Calculated properties

Task: estimate the PBEsol+D3(BJ) result for CH3Br (P21/c, No. 14) (keeping the CH3Cl lattice).
Answer: mean electron effective mass 1.85 m_e

Q: What does r2SCAN give for alpha-ThSi2-type lanthanum disilicide (I41/amd, No. 141)?
A: The formation energy is -0.71 eV/atom.
In experiments on it, the formation enthalpy is -44.4 kcal/mol (298 K).

Task: estimate the PBEsol result for PtSn4-type IrSn4 (ε_[001] = +1%, uniaxial).
Answer: uniaxial stress, positive in tension 1.228 GPa

Q: What does PET-MAD-S 1.6 (machine-learned potential) give for Ti2ZnN (R-3m) (remark: without LO-TO splitting)?
A: The highest zone-center phonon frequency is 625 cm-1.